Formula & Case & Theory & Remark & Result \\
\hline
bare Cu(111) & ordered monolayer of the carboxylic acid C3H6O2 (R-COOH → RCOO* + ½ H2, R = ethyl), 4.55 molecules per nm², 1 per cell & r²SCAN+rVV10 on rev-vdW-DF2 geometries & not checked against measurements & reaction energy per molecule (from the uncoated surface and the gas, negative if favourable) -0.95 eV; work function of the uncoated surface 4.94 eV \\
(100)-oriented Si slab with a 2×1 reconstruction and every dimer atom singly terminated by H & recoil ejection of SiH from the surface, kick 25° from the outward normal at a random open azimuth to the group SiH as a whole, which has 3 Si-Si bonds to the surface and whose Si lies 1.39 Å below the highest atom, 1.18 nm² cell at 0 K, one trajectory after a recoil of 9.44 eV & r²SCAN molecular dynamics & - & kinetic energy of the SiH along the normal (at 124.85 fs) 0.19 eV; kinetic energy of the SiH along the normal (at 175.49 fs) 0.12 eV; kinetic energy of the SiH along the normal (at 232.69 fs) 0.17 eV \\